triclinic C₁₀H₈Br₂Cl₂N₂Pt (space group P-1), at 1 GPa / HSE06+D3(BJ) (remark: without LO-TO splitting) / maximum zone-center phonon frequency (no LO-TO splitting) 3252 cm⁻¹
CdCu2O3 (space group Cmmm) / MACE-MPA-0 (machine-learned potential) (remark: without LO-TO splitting) / maximum zone-center phonon frequency (no LO-TO splitting) 522 cm⁻¹
triclinic C₃H₃N₃S₃ (space group P-1), at 2 GPa / rVV10 (remark: doubtful: the cell may not be fully relaxed; without LO-TO splitting) / maximum zone-center phonon frequency (no LO-TO splitting) 3206 cm⁻¹
tetragonal TaVSi₂As₂ (space group P4mm) / PET-OMAD-S (machine-learned potential) (remark: without LO-TO splitting) / maximum zone-center phonon frequency (no LO-TO splitting) 449 cm⁻¹
Zn3SeTe2 (space group I-4m2) / PET-MAD-S 1.6 (machine-learned potential) (remark: without LO-TO splitting) / maximum zone-center phonon frequency (no LO-TO splitting) 204 cm⁻¹
tetragonal LaCoSn (space group P4/nmm) / DFT (LDA) (remark: without LO-TO splitting) / maximum zone-center phonon frequency (no LO-TO splitting) 202 cm⁻¹
orthorhombic Zr₃NbCN₃ (space group Amm2) / PET-OMat-S (machine-learned potential) (remark: without LO-TO splitting) / maximum zone-center phonon frequency (no LO-TO splitting) 610 cm⁻¹
tetragonal La₂Zn₅Al₃ (space group P-4m2) / PET-OMat-S (machine-learned potential) (remark: without LO-TO splitting) / maximum zone-center phonon frequency (no LO-TO splitting) 322 cm⁻¹
Y3FeAl5 (space group P-62m) / DFT-PBEsol (remark: not the ground state; without LO-TO splitting) / maximum zone-center phonon frequency (no LO-TO splitting) 306 cm⁻¹
LuAuSnS3 (space group Cmcm) / PET-OMat-S (machine-learned potential) (remark: without LO-TO splitting) / maximum zone-center phonon frequency (no LO-TO splitting) 338 cm⁻¹
rhombohedral As₂S₂Se (space group R-3m) / rev-vdW-DF2 (remark: without LO-TO splitting) / maximum zone-center phonon frequency (no LO-TO splitting) 316 cm⁻¹
orthorhombic Pd₄Ag₅ (space group Immm) / MACE-MPA-0 (machine-learned potential) (remark: without LO-TO splitting) / maximum zone-center phonon frequency (no LO-TO splitting) 159 cm⁻¹